Computed values

crystal	system	functional	remark	C_Q (e²qQ/h) of ¹⁷O [MHz]
am-InGaZnO4	O atom (bonded to 2 In and 1 Ga; 3.77 Å from the defect) (the higher in coupling of 2 such) at interstitial H (charge +1; as a hydroxyl; nearest metals Ga at 2.3 Å, In at 2.7 Å, In at 2.8 Å, Ga at 2.8 Å and In at 3.0 Å)	HSE06 on r2SCAN geometries	such values missed their lab check; a learned potential made the glass	6.01